- β-silicon carbide, Mo-on-Si substitution (Mo(Si)), spin magnetic moments of 0 and 1 μB in charge states +2 and +1, respectively: HISS (remark: such values missed their lab check) PL band width W(0 K) for electron capture by the +2 state 0.43 eV